a 3-atom Ni cluster on bare cubic TaN(100), distorted, lowest flat-lying form by DFT (PBEsol) (remark: a soft, vacancy-free slab, unlike the real crystal) -> smallest Ni-Ni separation within the cluster 2.42 Å, d_min(N_surf) 1.81 Å, net atomic charge summed over the cluster, Bader method -0.45 e, net spin magnetisation of the cluster by Hirshfeld partitioning 0.0 μB, adhesion energy of the cluster to the support, without cluster relaxation energy (positive = attractive) 8.79 eV
3-atom Ni cluster on the Ru(0001) surface, lowest flat-lying form by r2SCAN+rVV10 -> smallest Ni-Ni separation within the cluster 2.39 Å, d_min(Ru_surf) 2.42 Å, net atomic charge summed over the cluster, Bader method 0.13 e, net spin magnetisation of the cluster by Hirshfeld partitioning 2.4 μB, adhesion energy of the cluster to the support, without cluster relaxation energy (positive = attractive) 8.72 eV
a 6-atom Ni cluster on monolayer MoSe2, lowest heaped or upright form by r2SCAN+rVV10 -> smallest Ni-Ni separation within the cluster 2.34 Å, d_min(Se_surf) 2.25 Å, net atomic charge summed over the cluster, Bader method 0.57 e, net spin magnetisation of the cluster by Hirshfeld partitioning 5.7 μB, adhesion energy of the cluster to the support, without cluster relaxation energy (positive = attractive) 5.37 eV
adsorbed nickel cluster of 5 atoms on graphene, lowest heaped or upright form by r2SCAN+rVV10 -> smallest Ni-Ni separation within the cluster 2.20 Å, d_min(C_surf) 2.03 Å, net atomic charge summed over the cluster, Bader method 0.89 e, net spin magnetisation of the cluster by Hirshfeld partitioning 2.4 μB, adhesion energy of the cluster to the support, without cluster relaxation energy (positive = attractive) 1.76 eV